Task: estimate the r²SCAN+rVV10 result for the reaction O-Sn(iPr)(NMe2)2* + NH3 → O-Sn(iPr)(NH2)(NMe2)* + HNMe2 (co-reactant's ligand exchange; following O-H* + Sn(iPr)(NMe2)3 → O-Sn(iPr)(NMe2)2* + HNMe2; the grafted Sn is bonded to one O of the surface) on low-cristobalite SiO$_2$(101) carrying 4.9 single (Q³) SiOH groups per 100 Å² (1.63 nm² cell) (remark: the saddle covers only part of the step; charges from the smooth valence density).
Answer: effective Bader charge at the TS geometry of the O atom taking part in the reaction -1.51 e and effective Bader charge at the TS geometry of the Sn atom taking part in the reaction 1.99 e